DFT results

1. monoclinic Si8C7Ge [Pm], (100)-plane biaxial strain: +1%: DFT (PBEsol) volume 11.6 A^3/atom
2. cubic BaSrZrSnO6 [F-43m]: r2SCAN meta-GGA volume 14.2 A^3/atom